Q: What does ωB97M-V/C-PCM//B3LYP-D4 give for the wet-etch step in which aqueous OH⁻ breaks the In-P bond of the InP cluster model In(OH)$_2$(H$_2$O)-PH$_2$ (hydrolysis reaction, 4 additional explicit waters, etchant concentration 1 mol/L) (remark: this method missed its lab check; the change with temperature is unreliable; the metal has fewer neighbors than in many solids, so may react far more easily than its film; the metal may hold too few waters; ωB97M-V's barriers on metals are below measured ones)?
A: The decadic logarithm of the Eyring–Polanyi rate per bond in s⁻¹ at 80 °C with etchant at 1 mol dm⁻³ is -2.3.

Task: estimate the PBE0-D3(BJ)/SMD//B3LYP-D4 result for acid hydrolysis of the Si–N bond in the silicon nitride cluster model Si(OH)$_3$-NHSiH$_3$ by H$_3$O⁺ in aqueous solution (no added explicit waters, c(etchant) = 1 mol dm⁻³, via an associative pathway) (remark: this method missed its lab check; the change with temperature is unreliable; with so few waters the barrier may be far off; ωB97M-V's Si-N barriers are far below those from measured etch rates).
Answer: decadic logarithm of the Eyring–Polanyi rate per bond in s⁻¹ at 80 °C with etchant at 1 mol dm⁻³ 3.9 and decadic logarithm of the Eyring–Polanyi rate per bond in s⁻¹ at 160 °C with etchant at 1 mol dm⁻³ 5.5

Q: What does r²SCAN-D4/SMD//B3LYP-D4 give for GeH(GeH$_3$)$_2$-GeH$_3$ as a germanium cluster model, Ge-Ge bond oxidized by H$_2$O$_2$(aq) with F⁻(aq) (3 extra explicit H2O, preassociated etchant at 1 mol/L, concerted oxidation) (remark: this method missed its lab check; the change with temperature is unreliable; ωB97M-V's barriers for Ge and SiGe are far above those from measured etch rates)?
A: The lg(k/s⁻¹) per bond from Eyring theory at 80 °C and c(preassociated etchant) = 1 mol/L is -6.8.

Task: estimate the PBE0-D3(BJ)/SMD//B3LYP-D4 result for Ga–N bond cleavage in Ga(OH)F(H$_2$O)-NHGa(OH)$_2$(H$_2$O) (a cluster model of GaN) by F⁻ in aqueous solution (extra explicit waters: 3, etchant: 1 M, path: new group binds to the metal first) (remark: this method missed its lab check; the change with temperature is unreliable; the metal has fewer neighbors than in many solids, so may react far more easily than its film; the metal may hold too few waters; ωB97M-V's barriers on metals are below measured ones; forms with a further bridge, which can be much lower, were left out).
Answer: decadic logarithm of the Eyring–Polanyi rate per bond in s⁻¹ at 80 °C with etchant at 1 mol dm⁻³ 4.2

Task: estimate the ωB97M-V/C-PCM//B3LYP-D4 result for HO$_2$⁻-mediated Ge–H bond oxidation of the SiGe model cluster Ge(SiH$_3$)$_2$(OH)–H in aqueous solution (3 extra explicit waters, c(etchant) = 1 mol/L, oxidation in one step) (remark: this method missed its lab check; the change with temperature is unreliable; probably too high, as this functional overestimates saddles with a long O-O bond; ωB97M-V's barriers for Ge and SiGe are far above those from measured etch rates).
Answer: decadic logarithm of the Eyring–Polanyi rate per bond in s⁻¹ at 80 °C with etchant at 1 mol dm⁻³ -3.8

Q: What does r²SCAN-D4/SMD//B3LYP-D4 give for Ti–O bond cleavage in Ti(OH)$_3$-OTi(OH)$_3$ (TiO$_2$ cluster model) by HO$_2$⁻ in aqueous solution with the anion's O–O bond left intact (extra explicit waters: 3, etchant: 1 M, path: new group binds to the metal first) (remark: this method missed its lab check; the change with temperature is unreliable; the metal has fewer neighbors than in many solids, so may react far more easily than its film; the metal may hold too few waters; ωB97M-V's barriers on metals are below measured ones; forms with a further bridge, which can be much lower, were left out)?
A: The decadic logarithm of the Eyring–Polanyi rate per bond in s⁻¹ at 80 °C with etchant at 1 mol dm⁻³ is 6.4.

Task: estimate the PBE0-D3(BJ)/SMD//B3LYP-D4 result for the wet-etch step in which aqueous HF$_2$⁻ breaks the Ta-O bond of the Ta$_2$O$_5$ cluster model TaO(OH)$_2$-OTaO(OH)$_2$ (extra explicit waters: 6, etchant: 1 M, path: new group binds to the metal first) (remark: this method missed its lab check; the change with temperature is unreliable; rough, as its top isn't a saddle; the metal has fewer neighbors than in many solids, so may react far more easily than its film; the metal may hold too few waters; ωB97M-V's barriers on metals are below measured ones; forms with a further bridge, which can be much lower, were left out).
Answer: decadic logarithm of the Eyring–Polanyi rate per bond in s⁻¹ at 80 °C with etchant at 1 mol dm⁻³ 4.3

Task: estimate the PBE0-D3(BJ)/SMD//B3LYP-D4 result for the Si(OH)$_3$-OSi(NH$_2$)$_3$ + F⁻ reaction in water (Si–O cleavage, silicon oxynitride cluster model) (1 M etchant, 3 more waters treated explicitly, associative channel) (remark: this method missed its lab check; the change with temperature is unreliable).
Answer: decadic logarithm of the Eyring–Polanyi rate per bond in s⁻¹ at 80 °C with etchant at 1 mol dm⁻³ 2.4